Calculated properties

When monoclinic SnZrSi$_{2}$O$_{7}$ (No. 5) is calculated with MACE-MPA-0 (machine-learned potential), the min. optical phonon freq. at Γ (imag. as negative) is 37.27 cm⁻¹.
When tetragonal Na$_{2}$AgAsSe$_{4}$ (No. 82) (on the lattice of Na2AgAsS4) is calculated with r²SCAN, the min. optical phonon freq. at Γ (imag. as negative) is -48.81 cm⁻¹.
We ran GGA-PBEsol on HgBe4S5 (I-4m2) and found that its min. optical phonon freq. at Γ (imag. as negative) is 34.26 cm⁻¹, its average high-frequency dielectric constant is 6.240, its zero-frequency electronic refractive index (directional average) is 2.498 and its birefringence (n$_{e}$ − n$_{o}$) is 0.054.
When SnSe2 (I-42d) (-4.5% uniaxial strain along [110]) is calculated with GGA-PBEsol (remark: doubtful: it relaxed to a cell whose proportions differ from the given one's by over 8%), the min. optical phonon freq. at Γ (imag. as negative) is 21.38 cm⁻¹.
We ran SOGGA11 on monoclinic SrCF (No. 12) and found that its min. optical phonon freq. at Γ (imag. as negative) is 58.80 cm⁻¹, its average high-frequency dielectric constant is 2.498 and its zero-frequency electronic refractive index (directional average) is 1.581.
We ran r²SCAN on cubic Ni$_{3}$Si (No. 221) and found that its min. optical phonon freq. at Γ (imag. as negative) is 211.3 cm⁻¹.
We ran LDA on monoclinic InAl$_{3}$P$_{2}$Sb$_{2}$ (No. 8) and found that its min. optical phonon freq. at Γ (imag. as negative) is 44.75 cm⁻¹.
When trigonal CaMgVI$_{6}$ (No. 149) is calculated with HSE06+D3, the min. optical phonon freq. at Γ (imag. as negative) is 45.51 cm⁻¹.
We ran SevenNet-l3i5+D3(BJ) (machine-learned potential) on orthorhombic AlInO$_{2}$Cl$_{2}$ (No. 25) and found that its min. optical phonon freq. at Γ (imag. as negative) is 57.99 cm⁻¹.
When cubic Rb$_{6}$OTe$_{2}$ (No. 225) is calculated with r2SCAN+D3(BJ)-ATM, the min. optical phonon freq. at Γ (imag. as negative) is 33.97 cm⁻¹, the average high-frequency dielectric constant is 3.885, the zero-frequency electronic refractive index (directional average) is 1.971 and the birefringence (n$_{e}$ − n$_{o}$) is 0.000.
When trigonal Ga$_{4}$P$_{3}$As (No. 156) (-0.5% biaxial strain in the (11-20) plane) is calculated with GGA-PBEsol, the min. optical phonon freq. at Γ (imag. as negative) is 53.74 cm⁻¹.
When tetragonal ZrNbAs (No. 139) (-1.6% biaxial strain in the (001) plane) is calculated with r²SCAN, the min. optical phonon freq. at Γ (imag. as negative) is 113.0 cm⁻¹.
When monoclinic BiBr$_{3}$ (No. 12) is calculated with r2SCAN+rVV10, the min. optical phonon freq. at Γ (imag. as negative) is 35.58 cm⁻¹.
When Li2Ta2SeS3 (P3m1) (+1.5% uniaxial strain along [1-100]) is calculated with GGA-PBEsol, the min. optical phonon freq. at Γ (imag. as negative) is 44.62 cm⁻¹, the average high-frequency dielectric constant is 11.90 and the zero-frequency electronic refractive index (directional average) is 3.450.
When monoclinic HfV$_{2}$PtS$_{8}$ (No. 12) (on the lattice of HfSn2PtS8) is calculated with SevenNet-0 (machine-learned potential), the min. optical phonon freq. at Γ (imag. as negative) is -86.09 cm⁻¹.
When tetragonal MnFe$_{2}$Co$_{3}$ (No. 123) (+1.2% biaxial strain in the (110) plane) is calculated with MEAM (force field), the min. optical phonon freq. at Γ (imag. as negative) is 137.0 cm⁻¹.